Task: estimate the LAK on r²SCAN geometries result for an H atom (of a hydroxyl; nearest O at 0.970 and 2.17 Å; its O has In at 2.17 Å (which has 5 O), In at 2.28 Å (6 O)) at interstitial H (charge -1; as a hydroxyl; nearest metals In at 2.6 Å, Ga at 2.7 Å, In at 2.8 Å, Ga at 2.8 Å and In at 2.8 Å) in amorphous In-Ga-Zn-O (In:Ga:Zn = 2:2:1) (remark: such values missed their lab check, which had only other elements; a learned potential made the glass; metals trap two of the electrons, and in HSE06 such forms are almost never as stable as charge +1; includes a lasting rearrangement of the glass).
Answer: ²H QCC (C_Q) 0.285 MHz and asymmetry ηQ of the quadrupole coupling tensor 0.06

Task: estimate the LAK on r²SCAN geometries result for an H atom (neighbours Ga at 1.63 Å (which has 3 O), In at 2.14 Å (5 O); nearest O at 2.59 and 2.60 Å) at an O vacancy holding one H (charge +1; as H on metal; the missing O was bonded to 1 In and 2 Ga; nearest metals Ga at 1.7 Å, Ga at 2.2 Å, In at 2.3 Å, In at 3.0 Å and Zn at 3.4 Å) in amorphous In-Ga-Zn oxide (In:Ga:Zn = 2:1:1) (remark: such values missed their lab check, which had only other elements; a learned potential made the glass).
Answer: ²H QCC (C_Q) 0.076 MHz and asymmetry ηQ of the quadrupole coupling tensor 0.17

Task: estimate the LAK on r²SCAN geometries result for an H atom (of a hydroxyl; nearest O at 0.981 and 1.69 Å; its O has Ga at 1.96 Å (which has 5 O), Zn at 2.11 Å (5 O)) at interstitial H (charge -1; as a hydroxyl; nearest metals Ga at 2.5 Å, Zn at 2.7 Å, Ga at 2.8 Å, Zn at 2.9 Å and In at 2.9 Å) in amorphous In-Ga-Zn oxide (In:Ga:Zn = 1:3:6) (remark: such values missed their lab check, which had only other elements; a learned potential made the glass; metals trap two of the electrons, and in HSE06 such forms are almost never as stable as charge +1; includes a lasting rearrangement of the glass).
Answer: ²H QCC (C_Q) 0.235 MHz and asymmetry ηQ of the quadrupole coupling tensor 0.04

Task: estimate the LAK on r²SCAN geometries result for an H atom (neighbours Ga at 1.63 Å (which has 4 O), In at 2.24 Å (5 O); nearest O at 2.49 and 2.52 Å) at an O vacancy with one H 4.1 Å away (charge -1; as H on metal; the missing O was bonded to 2 Ga and 1 Zn; the metals nearest to the vacant site are In at 2.0 Å, In at 2.1 Å, In at 2.4 Å, Ga at 2.8 Å and Ga at 3.5 Å) in InGaZnO₄ in the amorphous phase (remark: such values missed their lab check, which had only other elements; a learned potential made the glass; it may ionize in a larger cell; metals trap two of the electrons, and in HSE06 such forms are almost never as stable as charge +1).
Answer: ²H QCC (C_Q) 0.050 MHz and asymmetry ηQ of the quadrupole coupling tensor 0.28

Q: What does HSE06 on r²SCAN geometries give for an H atom (neighbours Ga at 1.54 Å (which has 3 O); nearest O at 2.66 and 2.69 Å; H at 2.20 Å) at an O vacancy holding two H (charge 0; as two H on metals; the missing O was bonded to 2 Ga and 1 Zn; nearest metals Ga at 1.8 Å, Ga at 2.1 Å, Zn at 2.1 Å, Ga at 3.5 Å and Zn at 3.7 Å) in a-GaZnO (Ga:Zn = 1:1) (remark: such values missed their lab check, which had only other elements; a learned potential made the glass)?
A: The ²H QCC (C_Q) is 0.079 MHz and the asymmetry ηQ of the quadrupole coupling tensor is 0.06.

Q: What does r2SCAN give for an H atom (of a hydroxyl; nearest O at 0.973 and 2.01 Å; its O has Ga at 1.87 Å (which has 4 O), In at 2.24 Å (6 O), Zn at 2.49 Å (4 O)) at interstitial H (charge +1; as a hydroxyl; nearest metals Ga at 2.3 Å, Ga at 2.6 Å, In at 2.7 Å, Zn at 3.0 Å and Ga at 3.2 Å) in amorphous In-Ga-Zn oxide (In:Ga:Zn = 1:4:1) (remark: such values missed their lab check, which had only other elements; a learned potential made the glass)?
A: The ²H QCC (C_Q) is 0.270 MHz and the asymmetry ηQ of the quadrupole coupling tensor is 0.07.

Q: What does LAK on r²SCAN geometries give for an H atom (of a hydroxyl; nearest O at 0.983 and 1.67 Å; its O has Ga at 1.90 Å (which has 5 O), In at 2.09 Å (6 O)) at interstitial H (charge +1; as a hydroxyl; nearest metals Ga at 2.5 Å, Ga at 2.6 Å, Ga at 2.6 Å, Zn at 2.7 Å and In at 2.8 Å) in amorphous In-Ga-Zn oxide (In:Ga:Zn = 2:3:1) (remark: such values missed their lab check, which had only other elements; a learned potential made the glass)?
A: The ²H QCC (C_Q) is 0.223 MHz and the asymmetry ηQ of the quadrupole coupling tensor is 0.08.

Q: What does r2SCAN give for an H atom (of a hydroxyl; nearest O at 0.972 and 2.59 Å; its O has Zn at 2.11 Å (which has 4 O), In at 2.35 Å (6 O), In at 2.44 Å (6 O)) at interstitial H (charge +1; as a hydroxyl; nearest metals Zn at 2.4 Å, In at 2.8 Å, In at 2.8 Å, In at 2.9 Å and In at 3.2 Å) in a-InZnO (In:Zn = 2:1) (remark: such values missed their lab check, which had only other elements; a learned potential made the glass)?
A: The ²H QCC (C_Q) is 0.288 MHz and the asymmetry ηQ of the quadrupole coupling tensor is 0.02.